Computed values

| Crystal | Theory | Remark | Result |
|---|---|---|---|
| dissociation of adsorbed CH3NHCH into adsorbed CH3NHC and H on Ru(0001) | harmonic transition-state theory on optB88-vdW//rev-vdW-DF2 | the same calculation in rev-vdW-DF2 missed its lab check on barriers | decadic logarithm of the forward rate coefficient in s⁻¹ at 200 °C 12.3; decadic logarithm of the forward rate coefficient in s⁻¹ at 300 °C 12.5; decadic logarithm of the forward rate coefficient in s⁻¹ at 400 °C 12.6; log10 of the reverse reaction rate per site in s⁻¹ at unit coverages and 300 °C 6.6 |
| ring opening of adsorbed cyclo[CCCHCHCHCH] to CHCHCHCHCC* on Mo(111) | harmonic transition-state theory on rev-vdW-DF2 | this method missed its lab check on barriers | decadic logarithm of the forward rate coefficient in s⁻¹ at 200 °C 6.5; decadic logarithm of the forward rate coefficient in s⁻¹ at 300 °C 7.6; decadic logarithm of the forward rate coefficient in s⁻¹ at 400 °C 8.4; common logarithm of the rate constant of the back reaction in s⁻¹ at 300 °C 5.2 |